First-principles data

DFT-HSE06 gives a (100) film of ScNi2B2C (about 8 Å thick (on the ordered crystal's own axes), with Cu for the outermost Ni) (remark: doubtful) an E_vac − EF of 4.57 eV.